With r2SCAN with HSE06 band edges, we obtain for Sb on Te's site in Ag2TeS3 in Cc a (-/+) transition level above the valence band of 0.40 eV and a (-/+) transition level below the conduction band of 1.87 eV.

Calculations on a defect pair of substitutional Hf on the Zr site and substitutional C on the O site (HfZr–CO) in m-ZrO2 with HSE06 yield a pair binding energy (isolated defects minus complex) for Fermi energy at mid-gap of -0.03 eV, a pair binding energy (isolated defects minus complex) for Fermi energy at the conduction band edge of -0.04 eV and a pair binding energy (isolated defects minus complex) for neutral pair from neutral constituents of -0.03 eV.

Calculations on substitutional C on the N site (CN) in rhombohedral ZrNBr in #166 with DD-RSH-CAM (remark: further charges may be stable) yield a (2+/3+) triple donor level above the valence band of 0.65 eV, a (2+/3+) triple donor level below the conduction band of 2.25 eV, a (-/2+) transition level above the valence band of 1.30 eV and a (-/2+) transition level below the conduction band of 1.59 eV.

With r2SCAN, we obtain for orthorhombic intermetallic Ho6Ni2Sn(101) surface in #71 (outermost layer HoNi, subsurface 2 Ho) a WF of 3.29 eV.

With r2SCAN+rVV10, we obtain for trigonal intermetallic La2Fe3 in #164 a ΔEf of 0.16 eV per atom.

Calculations on electron self-trapping in tetragonal MgHgSi2P4 in #82 with r2SCAN (remark: no self-trapped carrier was found) yield a trapping energy of 0.00 eV.

Calculations on a neutral Sr vacancy (VSr) in tetragonal strontium copper oxide (SrCu2O2) in #141 (Sr-rich) with r2SCAN yield a defect formation energy of 5.50 eV.

Calculations on the (10-11) surface of CeMg2Ni9 in R-3m (ending in half a plane of Ce over Ni) with r2SCAN yield a WF of 3.30 eV.

With r2SCAN+rVV10, we obtain for a (110) slab of cubic barium magnesium oxide (Ba3MgO) in #221 (outermost layer a half-occupied layer of Ba, subsurface BaMgO) an out-of-plane displacement of outer barium atoms (positive away from the slab centre) of -0.10 angstrom.

Calculations on a (011) slab of orthorhombic lithium terbium oxide (LiTbO2) in #62 (outermost layer O, subsurface Li) with r2SCAN (remark: 4f levels left out) yield an offset of occupied surface levels above the VB edge of 0.51 eV, an unoccupied surface-state position below the conduction band edge of 1.02 eV and a scalar surface stress ½ Tr f (positive if tensile) of 0.6 N/m.

With r2SCAN, we obtain for the (001) surface of Ag2SiS3 in P21/c (ending in half a plane of Ag over 2 S, Ag, S, 2 Si, S, Ag, 2 S and 2 Ag) an out-of-plane displacement of outer silver atoms (positive away from the slab centre) of -0.92 angstrom.

With HSE06, we obtain for Si migration by the interstitial mechanism in Y3Al5O12 in Ia-3d (garnet, charge +4) a three-dimensional migration energy of 1.97 eV.

With r2SCAN with HSE06 band edges, we obtain for Al on Mg's site in Sr2MgMoO6 in I4/m (in the growth that favours it most) (remark: further charges may be stable) a ΔEf(q = +1) with the Fermi energy at the VBM of -3.19 eV.

With PBE0, we obtain for Hf on Si's site next to interstitial O in alpha-quartz SiO2 in P3221 (remark: Hf_Si–O_i(+1) is lower with its parts further apart) a (+/2+) double donor level above the valence band of 1.55 eV and a (0/+) donor level above the valence band of 1.82 eV.

With HSE06, we obtain for a statistically disordered mixed crystal of YVxAs1−xO4 (x = 0.25) in #141 a computed electronic band gap of 5.24 eV.

With r2SCAN, we obtain for tetragonal AgCuCdSiSe4(103) surface in #82 (outermost layer Ag, subsurface Se, from the bulk band edges) an electron affinity (EA) of 4.55 eV.

With r2SCAN, we obtain for the (01-1) surface of Tb2Si2O7 in P-1 (ending in O over TbO2) (remark: 4f levels left out) a computed band gap at the surface of 4.37 eV.

With r2SCAN with HSE06 band edges, we obtain for substitutional F on the O site (FO) in orthorhombic strontium lanthanum gallium oxide (Sr2LaGaO5) in #69 (Wyckoff position 8e at (0.25, 0.25, 0)) (remark: further charges may be stable) a (-/+) transition level above the valence band of 4.12 eV and a (-/+) transition level below the conduction band of 0.87 eV.

With HSE06, we obtain for a defect pair of an In vacancy and substitutional Zr on the In site (VIn–ZrIn) in cubic In2O3 a metastable (-/0) acceptor level above the valence band of 1.89 eV, a metastable (-/0) acceptor level below the conduction band of 0.71 eV, a metastable (2-/-) double acceptor level above the valence band of 1.48 eV and a metastable (2-/-) double acceptor level below the conduction band of 1.13 eV.

With r2SCAN, we obtain for half-Heusler TiCoAs(110) surface (outermost layer TiCoAs, subsurface TiCoAs, from the bulk band edges) an electron affinity (EA) of 3.01 eV.

With r2SCAN+rVV10 with HSE06 band edges, we obtain for substitutional Te on the Sb site (TeSb) in chalcostibite CuSbS2 (remark: further charges may be stable) a (-/+) transition level above the valence band of 0.92 eV and a (-/+) transition level below the conduction band of 0.69 eV.

With r2SCAN with HSE06 band edges, we obtain for substitutional Y on the Sr site (YSr) in monoclinic strontium copper oxide (Sr4Cu2O7) in #14 (4e (0.29, 0.22, 0.21), μi from equilibrium with the host's decomposition phases) (remark: further charges may be stable) a formation energy with the Fermi level at midgap of 0.12 eV.

With r2SCAN with HSE06 band edges, we obtain for a P vacancy (VP) in tetragonal BeGeP2 in #122 (at the chemical potential limit most favorable to the defect) a formation energy with the Fermi level at midgap of 2.14 eV.

With r2SCAN with HSE06 band edges, we obtain for substitutional Pm on the Ca site (PmCa) in dolomite (CaMg(CO3)2) (remark: 4f levels left out) a (3-/2-) triple acceptor level above the valence band of 6.92 eV and a (3-/2-) triple acceptor level below the conduction band of 0.29 eV.